Relaxed structures from a DFT study of Al(CH3)Cp adsorbed on Al/Cu-terminated η2-CuAl(001) (axes b < c < a)

They can include metastable forms and reference structures, such as a clean host or a free molecule. Learned potentials proposed many of the starting structures, and made any amorphous part.

A slab (Al61C6Cu55H8), relaxed in rev-vdW-DF2 with the first 80 atoms held:
130
Lattice="11.861 0 0 -5.7262 10.3872 0 0 0 30" pbc="T T F"
Al 3.222 1.439 6
Cu 5.719 1.651 6.026
Al -0.295 3.516 6
Cu 2.202 3.728 6.026
Al 8.048 5.594 6
Cu -1.315 5.806 6.026
Al 4.531 7.671 6
Cu 7.028 7.883 6.026
Al 1.013 9.749 6
Cu 3.511 9.961 6.026
Al 8.217 1.863 6.053
Al 4.699 3.94 6.053
Al 1.182 6.018 6.053
Al -2.335 8.095 6.053
Al 6.008 10.173 6.053
Cu 1.074 1.818 7.314
Cu 9.417 3.895 7.314
Cu 5.9 5.973 7.314
Cu 2.382 8.05 7.314
Cu -1.135 10.128 7.314
Cu 10.333 1.429 7.399
Cu 6.815 3.507 7.399
Cu 3.298 5.584 7.399
Cu -0.219 7.662 7.399
Cu -3.737 9.739 7.399
Al 5.745 1.694 8.638
Al 2.228 3.772 8.638
Al -1.29 5.849 8.638
Al 7.054 7.926 8.638
Al 3.536 10.004 8.638
Al 2.954 0.985 8.86
Al -0.563 3.063 8.86
Al 7.78 5.14 8.86
Al 4.263 7.217 8.86
Al 0.745 9.295 8.86
Al 0.163 0.276 9.083
Al 8.507 2.353 9.083
Al 4.989 4.431 9.083
Al 1.472 6.508 9.083
Al -2.046 8.586 9.083
Cu 7.436 0.541 10.321
Cu 3.919 2.618 10.321
Cu 0.401 4.696 10.321
Cu -3.116 6.773 10.321
Cu 5.227 8.851 10.321
Cu 4.834 0.152 10.406
Cu 1.317 2.229 10.406
Cu -2.201 4.307 10.406
Cu 6.143 6.384 10.406
Cu 2.625 8.462 10.406
Al 9.552 0.107 11.668
Cu 0.189 0.319 11.694
Al 2.686 0.531 11.72
Al 6.035 2.185 11.668
Cu 8.532 2.397 11.694
Al -0.832 2.608 11.72
Al 2.517 4.262 11.668
Cu 5.015 4.474 11.694
Al 7.512 4.686 11.72
Al -1 6.34 11.668
Cu 1.497 6.551 11.694
Al 3.995 6.763 11.72
Al -4.518 8.417 11.668
Cu -2.02 8.629 11.694
Al 0.477 8.841 11.72
Cu 7.404 0.486 12.982
Cu 3.886 2.564 12.982
Cu 0.369 4.641 12.982
Cu -3.148 6.718 12.982
Cu 5.195 8.796 12.982
Cu 4.802 0.097 13.067
Cu 1.284 2.175 13.067
Cu -2.233 4.252 13.067
Cu 6.111 6.33 13.067
Cu 2.593 8.407 13.067
Al 0.214 0.362 14.305
Al 8.557 2.44 14.305
Al 5.04 4.517 14.305
Al 1.523 6.595 14.305
Al -1.995 8.672 14.305
Al -1.235 5.922 14.534
Al 7.087 7.983 14.524
Al 3.574 10.088 14.533
Al 5.797 1.703 14.59
Al 2.211 3.821 14.589
Al 2.952 0.981 14.655
Al 7.809 5.195 14.742
Al 4.297 7.269 14.742
Al -0.571 3.133 14.757
Al 0.811 9.322 14.757
Cu 4.15 3.01 15.995
Cu 6.713 3.403 16.029
Cu 3.257 5.444 16.029
Cu -3.83 9.582 16.008
Cu 10.269 1.296 16.076
Cu -0.304 7.541 16.075
Cu -2.856 7.22 16.192
Cu 5.493 9.294 16.192
Cu 7.668 1.035 16.254
Cu 0.723 5.137 16.254
Cu 3.049 1.145 17.057
Al 8.946 3.087 17.096
Al 1.902 7.247 17.097
Al 0.614 1.013 17.17
Cu 7.86 5.275 17.232
Cu 4.342 7.353 17.231
Al -1.617 9.337 17.168
Cu -0.388 3.223 17.258
Al -1.502 5.455 17.299
Al 6.768 7.442 17.258
Cu 0.802 9.526 17.258
Al 3.294 9.628 17.299
Al 5.296 4.951 17.5
Al 5.513 1.549 17.64
Al 2.213 3.498 17.641
C 4.755 4.034 19.221
Al 2.714 0.578 19.255
C 5.337 2.604 19.448
C 3.222 3.85 19.448
H 6.359 2.601 19.862
H 2.726 4.741 19.866
H 5.141 4.686 20.035
H -4.203 8.879 20.192
C 4.345 1.974 20.35
C 3.153 2.675 20.35
C -3.719 9.758 20.646
H 4.561 1.112 20.992
H 2.296 2.447 20.994
H -2.919 9.39 21.308
H -4.47 10.261 21.277

A slab (Al61C6Cu55H8), relaxed in rev-vdW-DF2 with the first 80 atoms held:
130
Lattice="11.861 0 0 -5.7262 10.3872 0 0 0 30" pbc="T T F"
Al 3.222 1.439 6
Cu 5.719 1.651 6.026
Al -0.295 3.516 6
Cu 2.202 3.728 6.026
Al 8.048 5.594 6
Cu -1.315 5.806 6.026
Al 4.531 7.671 6
Cu 7.028 7.883 6.026
Al 1.013 9.749 6
Cu 3.511 9.961 6.026
Al 8.217 1.863 6.053
Al 4.699 3.94 6.053
Al 1.182 6.018 6.053
Al -2.335 8.095 6.053
Al 6.008 10.173 6.053
Cu 1.074 1.818 7.314
Cu 9.417 3.895 7.314
Cu 5.9 5.973 7.314
Cu 2.382 8.05 7.314
Cu -1.135 10.128 7.314
Cu 10.333 1.429 7.399
Cu 6.815 3.507 7.399
Cu 3.298 5.584 7.399
Cu -0.219 7.662 7.399
Cu -3.737 9.739 7.399
Al 5.745 1.694 8.638
Al 2.228 3.772 8.638
Al -1.29 5.849 8.638
Al 7.054 7.926 8.638
Al 3.536 10.004 8.638
Al 2.954 0.985 8.86
Al -0.563 3.063 8.86
Al 7.78 5.14 8.86
Al 4.263 7.217 8.86
Al 0.745 9.295 8.86
Al 0.163 0.276 9.083
Al 8.507 2.353 9.083
Al 4.989 4.431 9.083
Al 1.472 6.508 9.083
Al -2.046 8.586 9.083
Cu 7.436 0.541 10.321
Cu 3.919 2.618 10.321
Cu 0.401 4.696 10.321
Cu -3.116 6.773 10.321
Cu 5.227 8.851 10.321
Cu 4.834 0.152 10.406
Cu 1.317 2.229 10.406
Cu -2.201 4.307 10.406
Cu 6.143 6.384 10.406
Cu 2.625 8.462 10.406
Al 9.552 0.107 11.668
Cu 0.189 0.319 11.694
Al 2.686 0.531 11.72
Al 6.035 2.185 11.668
Cu 8.532 2.397 11.694
Al -0.832 2.608 11.72
Al 2.517 4.262 11.668
Cu 5.015 4.474 11.694
Al 7.512 4.686 11.72
Al -1 6.34 11.668
Cu 1.497 6.551 11.694
Al 3.995 6.763 11.72
Al -4.518 8.417 11.668
Cu -2.02 8.629 11.694
Al 0.477 8.841 11.72
Cu 7.404 0.486 12.982
Cu 3.886 2.564 12.982
Cu 0.369 4.641 12.982
Cu -3.148 6.718 12.982
Cu 5.195 8.796 12.982
Cu 4.802 0.097 13.067
Cu 1.284 2.175 13.067
Cu -2.233 4.252 13.067
Cu 6.111 6.33 13.067
Cu 2.593 8.407 13.067
Al 0.214 0.362 14.305
Al 8.557 2.44 14.305
Al 5.04 4.517 14.305
Al 1.523 6.595 14.305
Al -1.995 8.672 14.305
Al 5.801 1.738 14.549
Al 2.251 3.856 14.525
Al -1.254 5.923 14.533
Al 7.089 7.986 14.541
Al 3.569 10.072 14.539
Al 0.792 9.328 14.738
Al 2.974 1.049 14.773
Al -0.528 3.124 14.762
Al 7.813 5.196 14.766
Al 4.296 7.27 14.765
Cu 10.251 1.299 16.066
Cu 4.188 3.043 16.115
Cu 6.726 3.372 16.08
Cu 3.213 5.446 16.088
Cu -0.309 7.534 16.077
Cu -3.817 9.608 16.05
Cu 7.677 1.013 16.213
Cu 0.664 5.151 16.184
Cu -2.854 7.239 16.209
Cu 5.483 9.301 16.188
Al 0.599 1.018 17.09
Al 8.957 3.109 17.083
Al 5.423 5.178 17.089
Al 1.898 7.262 17.105
Al -1.603 9.357 17.129
Cu 0.826 9.486 17.232
Cu 3.067 1.161 17.287
Cu -0.446 3.232 17.268
Al 2.027 3.421 17.348
Cu 7.874 5.314 17.273
Al -1.51 5.479 17.316
Cu 4.351 7.393 17.273
Al 6.826 7.565 17.335
Al 3.296 9.646 17.321
Al 5.526 1.389 17.531
H 7.022 2.172 19.327
Al 2.725 1.277 19.573
C 6.02 1.989 19.721
H 5.176 4.065 19.819
C 5.113 3.017 20.11
H 0.235 1.153 20.319
H 0.392 10.209 20.3
C 5.612 0.782 20.376
C 1.194 0.799 20.732
H -4.604 10.088 20.817
C 4.122 2.455 20.926
C 4.441 1.042 21.094
H 3.362 3.008 21.479
H 3.94 0.351 21.772
H 1.287 1.205 21.752

A slab (Al61C6Cu55H8), relaxed in rev-vdW-DF2 with the first 80 atoms held:
130
Lattice="11.861 0 0 -5.7262 10.3872 0 0 0 30" pbc="T T F"
Al 3.222 1.439 6
Cu 5.719 1.651 6.026
Al -0.295 3.516 6
Cu 2.202 3.728 6.026
Al 8.048 5.594 6
Cu -1.315 5.806 6.026
Al 4.531 7.671 6
Cu 7.028 7.883 6.026
Al 1.013 9.749 6
Cu 3.511 9.961 6.026
Al 8.217 1.863 6.053
Al 4.699 3.94 6.053
Al 1.182 6.018 6.053
Al -2.335 8.095 6.053
Al 6.008 10.173 6.053
Cu 1.074 1.818 7.314
Cu 9.417 3.895 7.314
Cu 5.9 5.973 7.314
Cu 2.382 8.05 7.314
Cu -1.135 10.128 7.314
Cu 10.333 1.429 7.399
Cu 6.815 3.507 7.399
Cu 3.298 5.584 7.399
Cu -0.219 7.662 7.399
Cu -3.737 9.739 7.399
Al 5.745 1.694 8.638
Al 2.228 3.772 8.638
Al -1.29 5.849 8.638
Al 7.054 7.926 8.638
Al 3.536 10.004 8.638
Al 2.954 0.985 8.86
Al -0.563 3.063 8.86
Al 7.78 5.14 8.86
Al 4.263 7.217 8.86
Al 0.745 9.295 8.86
Al 0.163 0.276 9.083
Al 8.507 2.353 9.083
Al 4.989 4.431 9.083
Al 1.472 6.508 9.083
Al -2.046 8.586 9.083
Cu 7.436 0.541 10.321
Cu 3.919 2.618 10.321
Cu 0.401 4.696 10.321
Cu -3.116 6.773 10.321
Cu 5.227 8.851 10.321
Cu 4.834 0.152 10.406
Cu 1.317 2.229 10.406
Cu -2.201 4.307 10.406
Cu 6.143 6.384 10.406
Cu 2.625 8.462 10.406
Al 9.552 0.107 11.668
Cu 0.189 0.319 11.694
Al 2.686 0.531 11.72
Al 6.035 2.185 11.668
Cu 8.532 2.397 11.694
Al -0.832 2.608 11.72
Al 2.517 4.262 11.668
Cu 5.015 4.474 11.694
Al 7.512 4.686 11.72
Al -1 6.34 11.668
Cu 1.497 6.551 11.694
Al 3.995 6.763 11.72
Al -4.518 8.417 11.668
Cu -2.02 8.629 11.694
Al 0.477 8.841 11.72
Cu 7.404 0.486 12.982
Cu 3.886 2.564 12.982
Cu 0.369 4.641 12.982
Cu -3.148 6.718 12.982
Cu 5.195 8.796 12.982
Cu 4.802 0.097 13.067
Cu 1.284 2.175 13.067
Cu -2.233 4.252 13.067
Cu 6.111 6.33 13.067
Cu 2.593 8.407 13.067
Al 0.214 0.362 14.305
Al 8.557 2.44 14.305
Al 5.04 4.517 14.305
Al 1.523 6.595 14.305
Al -1.995 8.672 14.305
Al 2.261 3.854 14.528
Al 3.592 10.073 14.528
Al 5.753 1.707 14.589
Al 7.789 5.154 14.626
Al -1.271 5.881 14.578
Al 7.073 7.958 14.578
Al 2.946 1.038 14.739
Al 0.795 9.313 14.739
Al -0.534 3.08 14.751
Al 4.264 7.252 14.75
Cu 6.745 3.388 15.956
Cu 7.661 0.958 16.088
Cu 10.181 1.31 16.125
Cu 4.175 3.016 16.088
Cu 3.266 5.394 16.124
Cu -2.833 7.253 16.122
Cu -0.304 7.521 16.083
Cu -3.819 9.598 16.083
Cu 0.646 5.119 16.177
Cu 5.48 9.27 16.177
Cu 7.87 5.293 17.001
Al 0.565 0.999 17.098
Al 1.91 7.21 17.098
Al -1.576 9.381 17.132
Cu 3.056 1.158 17.235
Cu -0.556 3.203 17.247
Cu 4.382 7.292 17.247
Cu 0.847 9.467 17.235
Al 1.991 3.378 17.289
Al 3.305 9.607 17.289
Al -1.534 5.423 17.373
Al 6.798 7.508 17.375
Al 5.62 1.483 17.576
Al 8.709 2.933 17.571
Al 5.399 4.887 17.571
C 6.215 2.489 19.239
Al 8.331 6.076 19.196
C 7.757 2.681 19.41
C 5.638 3.932 19.411
H 8.253 1.813 19.875
H 4.638 3.949 19.875
H 5.852 1.875 20.092
C 7.851 3.902 20.251
C 6.662 4.604 20.251
H -2.351 8.093 20.277
C -2.858 7.2 20.676
H 8.718 4.142 20.876
H 6.453 5.479 20.877
H -2.132 6.657 21.302
H -3.676 7.548 21.327

A slab (Al61C6Cu55H8), relaxed in rev-vdW-DF2 with the first 80 atoms held:
130
Lattice="11.861 0 0 -5.7262 10.3872 0 0 0 30" pbc="T T F"
Al 3.222 1.439 6
Cu 5.719 1.651 6.026
Al -0.295 3.516 6
Cu 2.202 3.728 6.026
Al 8.048 5.594 6
Cu -1.315 5.806 6.026
Al 4.531 7.671 6
Cu 7.028 7.883 6.026
Al 1.013 9.749 6
Cu 3.511 9.961 6.026
Al 8.217 1.863 6.053
Al 4.699 3.94 6.053
Al 1.182 6.018 6.053
Al -2.335 8.095 6.053
Al 6.008 10.173 6.053
Cu 1.074 1.818 7.314
Cu 9.417 3.895 7.314
Cu 5.9 5.973 7.314
Cu 2.382 8.05 7.314
Cu -1.135 10.128 7.314
Cu 10.333 1.429 7.399
Cu 6.815 3.507 7.399
Cu 3.298 5.584 7.399
Cu -0.219 7.662 7.399
Cu -3.737 9.739 7.399
Al 5.745 1.694 8.638
Al 2.228 3.772 8.638
Al -1.29 5.849 8.638
Al 7.054 7.926 8.638
Al 3.536 10.004 8.638
Al 2.954 0.985 8.86
Al -0.563 3.063 8.86
Al 7.78 5.14 8.86
Al 4.263 7.217 8.86
Al 0.745 9.295 8.86
Al 0.163 0.276 9.083
Al 8.507 2.353 9.083
Al 4.989 4.431 9.083
Al 1.472 6.508 9.083
Al -2.046 8.586 9.083
Cu 7.436 0.541 10.321
Cu 3.919 2.618 10.321
Cu 0.401 4.696 10.321
Cu -3.116 6.773 10.321
Cu 5.227 8.851 10.321
Cu 4.834 0.152 10.406
Cu 1.317 2.229 10.406
Cu -2.201 4.307 10.406
Cu 6.143 6.384 10.406
Cu 2.625 8.462 10.406
Al 9.552 0.107 11.668
Cu 0.189 0.319 11.694
Al 2.686 0.531 11.72
Al 6.035 2.185 11.668
Cu 8.532 2.397 11.694
Al -0.832 2.608 11.72
Al 2.517 4.262 11.668
Cu 5.015 4.474 11.694
Al 7.512 4.686 11.72
Al -1 6.34 11.668
Cu 1.497 6.551 11.694
Al 3.995 6.763 11.72
Al -4.518 8.417 11.668
Cu -2.02 8.629 11.694
Al 0.477 8.841 11.72
Cu 7.404 0.486 12.982
Cu 3.886 2.564 12.982
Cu 0.369 4.641 12.982
Cu -3.148 6.718 12.982
Cu 5.195 8.796 12.982
Cu 4.802 0.097 13.067
Cu 1.284 2.175 13.067
Cu -2.233 4.252 13.067
Cu 6.111 6.33 13.067
Cu 2.593 8.407 13.067
Al 0.214 0.362 14.305
Al 8.557 2.44 14.305
Al 5.04 4.517 14.305
Al 1.523 6.595 14.305
Al -1.995 8.672 14.305
Al -1.25 5.902 14.534
Al 7.094 8.001 14.535
Al 3.58 10.084 14.537
Al 5.761 1.704 14.608
Al 2.254 3.819 14.558
Al 2.96 1.035 14.729
Al -0.569 3.098 14.722
Al 0.807 9.316 14.743
Al 7.806 5.196 14.759
Al 4.302 7.277 14.765
Cu 10.287 1.269 16.111
Cu 4.197 3.07 16.101
Cu 6.736 3.371 16.076
Cu 3.221 5.453 16.073
Cu -0.298 7.518 16.057
Cu -3.842 9.626 16.084
Cu 7.692 0.991 16.197
Cu 0.661 5.144 16.172
Cu -2.853 7.22 16.168
Cu 5.496 9.302 16.188
Al 8.941 3.072 17.106
Al 5.423 5.165 17.123
Al 1.898 7.233 17.125
Al -1.6 9.336 17.065
Cu 3.06 1.163 17.178
Cu -0.469 3.21 17.201
Cu 0.835 9.452 17.243
Al 1.976 3.411 17.337
Cu 7.884 5.303 17.266
Al -1.507 5.464 17.309
Cu 4.359 7.386 17.273
Al 6.835 7.55 17.308
Al 3.305 9.629 17.313
Al 0.578 0.932 17.449
Al 5.577 1.341 17.533
Al 3.714 2.477 19.166
H 5.84 10.258 19.518
C 0.513 0.583 19.721
H 5.447 4.319 19.842
H -3.452 9.601 19.862
C 1.838 0.194 20.045
C 0.325 1.923 20.228
H -0.596 2.499 20.158
C 4.52 3.914 20.282
H 3.827 4.754 20.442
C 2.493 1.29 20.665
C 1.512 2.351 20.797
H 3.389 1.183 21.284
H 1.685 3.319 21.264
H 4.796 3.504 21.269

A slab (Al61C6Cu55H8), relaxed in rev-vdW-DF2 with the first 80 atoms held:
130
Lattice="11.861 0 0 -5.7262 10.3872 0 0 0 30" pbc="T T F"
Al 3.222 1.439 6
Cu 5.719 1.651 6.026
Al -0.295 3.516 6
Cu 2.202 3.728 6.026
Al 8.048 5.594 6
Cu -1.315 5.806 6.026
Al 4.531 7.671 6
Cu 7.028 7.883 6.026
Al 1.013 9.749 6
Cu 3.511 9.961 6.026
Al 8.217 1.863 6.053
Al 4.699 3.94 6.053
Al 1.182 6.018 6.053
Al -2.335 8.095 6.053
Al 6.008 10.173 6.053
Cu 1.074 1.818 7.314
Cu 9.417 3.895 7.314
Cu 5.9 5.973 7.314
Cu 2.382 8.05 7.314
Cu -1.135 10.128 7.314
Cu 10.333 1.429 7.399
Cu 6.815 3.507 7.399
Cu 3.298 5.584 7.399
Cu -0.219 7.662 7.399
Cu -3.737 9.739 7.399
Al 5.745 1.694 8.638
Al 2.228 3.772 8.638
Al -1.29 5.849 8.638
Al 7.054 7.926 8.638
Al 3.536 10.004 8.638
Al 2.954 0.985 8.86
Al -0.563 3.063 8.86
Al 7.78 5.14 8.86
Al 4.263 7.217 8.86
Al 0.745 9.295 8.86
Al 0.163 0.276 9.083
Al 8.507 2.353 9.083
Al 4.989 4.431 9.083
Al 1.472 6.508 9.083
Al -2.046 8.586 9.083
Cu 7.436 0.541 10.321
Cu 3.919 2.618 10.321
Cu 0.401 4.696 10.321
Cu -3.116 6.773 10.321
Cu 5.227 8.851 10.321
Cu 4.834 0.152 10.406
Cu 1.317 2.229 10.406
Cu -2.201 4.307 10.406
Cu 6.143 6.384 10.406
Cu 2.625 8.462 10.406
Al 9.552 0.107 11.668
Cu 0.189 0.319 11.694
Al 2.686 0.531 11.72
Al 6.035 2.185 11.668
Cu 8.532 2.397 11.694
Al -0.832 2.608 11.72
Al 2.517 4.262 11.668
Cu 5.015 4.474 11.694
Al 7.512 4.686 11.72
Al -1 6.34 11.668
Cu 1.497 6.551 11.694
Al 3.995 6.763 11.72
Al -4.518 8.417 11.668
Cu -2.02 8.629 11.694
Al 0.477 8.841 11.72
Cu 7.404 0.486 12.982
Cu 3.886 2.564 12.982
Cu 0.369 4.641 12.982
Cu -3.148 6.718 12.982
Cu 5.195 8.796 12.982
Cu 4.802 0.097 13.067
Cu 1.284 2.175 13.067
Cu -2.233 4.252 13.067
Cu 6.111 6.33 13.067
Cu 2.593 8.407 13.067
Al 0.214 0.362 14.305
Al 8.557 2.44 14.305
Al 5.04 4.517 14.305
Al 1.523 6.595 14.305
Al -1.995 8.672 14.305
Al 5.787 1.766 14.512
Al 2.257 3.842 14.523
Al 3.56 10.079 14.531
Al -1.258 5.848 14.591
Al 7.08 7.988 14.561
Al -0.507 3.091 14.728
Al 7.778 5.163 14.71
Al 4.274 7.265 14.749
Al 0.769 9.35 14.709
Al 2.984 1.025 14.785
Cu -0.291 7.544 15.965
Cu 10.253 1.308 16.054
Cu 6.71 3.353 16.064
Cu 3.212 5.428 16.064
Cu -2.864 7.171 16.062
Cu 5.474 9.292 16.13
Cu 7.698 1.01 16.18
Cu 4.134 3.002 16.173
Cu 0.652 5.165 16.183
Cu -3.81 9.587 16.153
Al 8.945 3.131 17.113
Al 5.405 5.139 17.11
Al 1.875 7.214 17.104
Al 5.447 1.204 17.248
Cu -0.52 3.321 17.211
Cu 7.863 5.295 17.18
Cu 4.34 7.365 17.239
Cu 0.885 9.441 17.171
Al 1.949 3.346 17.294
Al 3.325 9.633 17.306
Al 0.445 1.044 17.36
Cu 2.999 1.059 17.352
Al 6.832 7.526 17.351
Al -1.554 9.053 17.506
Al -1.445 5.694 17.607
Al -4.054 9.618 18.727
H -0.487 1.307 19.357
C -1.499 6.672 19.436
C -1.638 8.218 19.38
C 0.11 0.39 19.528
H 5.513 9.995 19.792
H -0.574 6.332 19.939
H -0.784 8.711 19.874
C -2.729 6.23 20.141
C -2.968 8.573 20.093
H 0.711 0.652 20.419
H 8.911 5.181 20.359
C -3.543 7.259 20.478
H 7.355 7.145 20.982
H -2.846 9.258 20.955
